Simulation summary

Formula & Symmetry & Theory & Result \\
\hline
LaNiRhGaSb & P4/nmm & r²SCAN & number of 5d electrons per lanthanum atom in filled states 2.2; La 5d-band center vs. E$_{F}$ (occupied states) -2.51 eV; number of 4f electrons per lanthanum atom in filled states 0.2; La 4f-band center vs. E$_{F}$ (occupied states) -1.76 eV; number of 3d electrons per nickel atom in filled states 9.0; Ni 3d-band center vs. E$_{F}$ (occupied states) -1.55 eV \\
KSrFeCmO$_{6}$ & F$\bar{4}$3m & r2SCAN+U & Cm 5f electron count per atom (filled states) 6.7; band center ε_5f − E$_{F}$ of occupied Cm states -2.15 eV; number of 2p electrons per oxygen atom in filled states 4.9; O 2p-band center vs. E$_{F}$ (occupied states) -2.22 eV \\
Sb2XeF12 & P21 & r2SCAN+rVV10 & number of 5s electrons per antimony atom in filled states 0.6; occupied Sb 5s band centre relative to the VBM -7.56 eV; number of 5p electrons per antimony atom in filled states 0.8; occupied Sb 5p band centre relative to the VBM -4.18 eV; number of 5p electrons per xenon atom in filled states 4.6; occupied Xe 5p band centre relative to the VBM -1.53 eV \\
Ba$_{3}$Al$_{2}$MoO$_{8}$ & P$\bar{3}$m1 & r2SCAN+U & number of 2p electrons per oxygen atom in filled states 5.2; occupied O 2p band centre relative to the VBM -2.99 eV \\